DFT results

Compound  Space group  Theory  Result
Pd4GaAl3  R-3m  DFT-r2SCAN  unscreened free-carrier plasma energy ħω_p 8.04 eV; minimum unscreened plasma energy over polarizations 7.95 eV; first (lowest) plasmon energy 18.16 eV; localised surface plasmon Q factor (−ε_1/ε_2) for 633 nm light 3.8; solar absorptance α_s (opaque) 26 %; luminous transmittance T_lum for a 10 nm thin film 69 %
nickel rhodium selenide Ni2RhSe4  P-1  DFT-r2SCAN  unscreened free-carrier plasma energy ħω_p 2.80 eV; minimum unscreened plasma energy over polarizations 2.38 eV; first (lowest) plasmon energy 20.91 eV; solar absorptance α_s (opaque) 47 %; luminous transmittance T_lum for a 10 nm thin film 25 %; hyperbolic window width 0.00 eV
lanthanum gold zinc silicide La2AuZn4Si3  P-4m2  DFT-r2SCAN  unscreened free-carrier plasma energy ħω_p 3.31 eV; minimum unscreened plasma energy over polarizations 1.38 eV; first (lowest) plasmon energy 13.84 eV; solar absorptance α_s (opaque) 43 %; luminous transmittance T_lum for a 10 nm thin film 18 %; hyperbolic window width 0.00 eV
manganese palladium antimonide MnPd5Sb  P4/mmm  DFT-r2SCAN  unscreened free-carrier plasma energy ħω_p 4.89 eV; minimum unscreened plasma energy over polarizations 4.56 eV; first (lowest) plasmon energy 8.93 eV; localised surface plasmon Q factor (−ε_1/ε_2) for 633 nm light 0.27; solar absorptance α_s (opaque) 39 %; luminous transmittance T_lum for a 10 nm thin film 20 %